Simulation summary

[vdW-DF3-opt1] Sc3ZnGa2 [P-3m1], Sn-on-Ga substitution (site 2 of 3), 1 of 12 replaced (remark: doubtful: it includes the strain energy of another functional's geometry): energy of substitution = 0.10 eV
[HISS] BaAg4Sb2 [P42/mnm]: calculated Eg = 0.00 eV
[DFT-r2SCAN] ordered Hf1.5Zr1.5C2N [P-3m1], O-on-N substitution, 1 of 6 replaced: average DOS within approximately ±0.4 eV of the Fermi level = 0.184 states/eV per atom
[HSE06+D3] MgMoF6 [C2/m]: highest spin moment of any atom = 1.746 Bohr magnetons
[vdW-DF] Ba4PBiO [I4mm], neutral antisite Bi on the P sublattice, 35 atoms per supercell, pure elements as reference (remark: doubtful: it includes the strain energy of another functional's geometry): formation enthalpy = 0.41 eV
[WC] CsCoCl3 (cesium cobalt trichloride) [P63/mmc], Fe-on-Co substitution, 1 of 6 replaced: average DOS within approximately ±0.4 eV of the Fermi level = 0.639 states/eV per atom, near-EF spin polarization = -93.21 %, total spin magnetic moment of the cell = 19 Bohr magnetons, highest spin moment of any atom = 3.612 Bohr magnetons
[DFT-PBEsol] LaIrSb [P-62m], (10-10) surface plane, slab thickness = 19.4 Å: nearest-neighbor distance averaged over all atoms = 2.838 angstrom, separation of the film's two opposite outermost atomic planes = 18.06 angstrom, min. internuclear distance = 2.637 angstrom
[DFT-PBEsol] LuIr3B2 [P6/mmm], Sr-on-Lu substitution, 1 of 6 replaced: average DOS within approximately ±0.4 eV of the Fermi level = 0.331 states/eV per atom